First-principles data

## bare (100) face of TiN, reaction MoO2(acac)2 → C10H13MoO6* + H* (by C-H scission, with the H going to the surface's N; MoO2(acac)2 = bis(acetylacetonato)dioxomolybdenum), 1.78 nm² cell
r2SCAN+rVV10 results
remark: this method missed its lab check on barriers; crowded by its periodic images; the adsorbed molecule has a nearly broken bond
Ea from the adsorbed state: 1.09 eV

## amorphous HfO2 with 6.7 F per nm², reaction F* + Hf(NEtMe)4 → NEtMe* + HfF(NEtMe)3 (Hf(NEtMe)4 = tetrakis(ethylmethylamido)hafnium), 1.19 nm² cell
optB88-vdW//r2SCAN+rVV10 results
remark: r2SCAN+rVV10 missed its lab check on barriers; a higher saddle may lie on the way; crowded by its periodic images; one patch of a glass that a learned potential made; the slab has a lower form
Ea from the adsorbed state: 0.63 eV
apparent activation energy relative to the separated reactants: -2.14 eV

## bare Ru(0001), reaction RuCp2 → C10H9Ru* + H* (by C-H scission; RuCp2 = bis(cyclopentadienyl)ruthenium) at a full inhibitor layer of ethanol (bound by EtOH → C2H5O* + ½ H2; 5.7 per nm²), 1.57 nm² cell
rev-vdW-DF2//r2SCAN+rVV10 results
remark: not checked against measurements; an unconfirmed saddle; the inhibitors move aside, over an unknown barrier
Ea from the adsorbed state: 1.40 eV

## amorphous SiO₂ surface with 4.1 F atoms per nm², reaction F* + MoOCl4 → Cl* + MoOFCl3, 1.45 nm² cell
ωB97M-V//r2SCAN+rVV10 results
remark: r2SCAN+rVV10 missed its lab check on barriers; a higher saddle may lie on the way; one patch of a glass that a learned potential made; the slab has a lower form
Ea from the adsorbed state: 1.34 eV
apparent activation energy relative to the separated reactants: 0.56 eV